{"formula": "Ir", "sg": "Fm-3m", "xc": "PBEsol on rescaled r2SCAN geometries", "bulk N(EF) [states/(eV atom)]": 0.895}
{"formula": "Mo3Si", "sg": "Pm-3n", "xc": "PBEsol + non-self-consistent spin-orbit coupling on rescaled r2SCAN geometries", "bulk N(EF) [states/(eV atom)]": 0.446}
{"formula": "iridium monosilicide", "sg": "Pnma, no. 62", "xc": "PBEsol on rescaled r2SCAN geometries", "bulk N(EF) [states/(eV atom)]": 0.352}
{"formula": "palladium silicide", "sg": "P6̄2m, no. 189", "xc": "PBEsol + non-self-consistent spin-orbit coupling on rescaled r2SCAN geometries", "bulk N(EF) [states/(eV atom)]": 0.199}
{"formula": "Au", "sg": "Fm-3m", "xc": "PBEsol on rescaled r2SCAN geometries", "bulk N(EF) [states/(eV atom)]": 0.284}
{"formula": "titanium aluminide", "sg": "P4/mmm, no. 123", "xc": "DFT (r2SCAN)", "bulk N(EF) [states/(eV atom)]": 0.778}
{"formula": "cobalt disilicide", "sg": "Fm3̄m, no. 225", "xc": "DFT (r2SCAN)", "bulk N(EF) [states/(eV atom)]": 0.320}
{"formula": "CoSi", "sg": "P213", "xc": "RPBE on rescaled r2SCAN geometries", "bulk N(EF) [states/(eV atom)]": 0.172}